First-principles data

Q: What does r2SCAN+rVV10 give for CH7F5N6O2S (P-1, triclinic)?
A: The occupation n_2p per C atom is 1.8, the centre of gravity of the occupied C 2p states with respect to the top of the valence band is -6.05 eV, the occupation n_1s per H atom is 0.5, the centre of gravity of the occupied H 1s states with respect to the top of the valence band is -7.31 eV, the occupation n_2p per O atom is 4.5 and the centre of gravity of the occupied O 2p states with respect to the top of the valence band is -2.93 eV.

Q: What does DFT-r2SCAN give for AgTiWO6 (C2/c)?
A: The occupation n_4d per Ag atom is 9.4, the centre of gravity of the occupied Ag 4d states with respect to the top of the valence band is -2.73 eV, the occupation n_3d per Ti atom is 1.9, the centre of gravity of the occupied Ti 3d states with respect to the top of the valence band is -3.79 eV, the occupation n_5d per W atom is 3.0 and the centre of gravity of the occupied W 5d states with respect to the top of the valence band is -4.94 eV.